Simulation summary

- yttrium nickel tin selenide Y2NiSnSe6 (space group Pnma): r2SCAN+rVV10 mass per unit volume 5.94 g/cc, energy relative to the most stable decomposition products 52 meV per atom, energy of cohesion 4.58 eV per atom, total DOS at the Fermi energy 0.20 per eV per atom